[r2SCAN+D3(BJ)] K₂SeO₃ (P3̄m1, No. 164): static dielectric constant = 9.5